DFT results

* a free-standing (011) film of 8 cation layers cut from polar orthorhombic (Pca21) ZrO2, polar axis c, with 3 H2O taken up on each face and 1 × (H⁺ taken off on the positive face and H⁺ added on the negative face) per 38 Å² cell: r²SCAN+rVV10 (remark: the same calculation in HSE06 missed its lab check; some molecules are loosely bound and turn easily; sensitive to the arrangement of H; the k-mesh can miss a band edge) IP (bulk VBM, P⁺ surface) 6.49 eV, ionization energy from the bulk VBM at the negative polar surface 6.71 eV
* freestanding HfO<sub>2</sub> membrane with (-101) faces and 8 cation layers, derived from the monoclinic P21/c polymorph, adsorbate density 1 HF/35 Å² on each face: HSE06 on r²SCAN+rVV10 geometries (remark: this method missed its lab check; sensitive to the arrangement of H; the k-mesh can miss a band edge) ionization energy from the bulk VBM averaged over both surfaces 8.46 eV